Computed values

Zr6RhAu5 [C2/m] | DFT-r2SCAN | net magnetic moment μ 0.00 Bohr magnetons per atom
NbNiAs [Pnma] | DFT-r2SCAN | spectral reflectance R(λ) at 450 nm 50 % | spectral reflectance R(λ) at 550 nm 50 % | spectral reflectance R(λ) at 633 nm 51 % | spectral reflectance R(λ) at 650 nm 51 %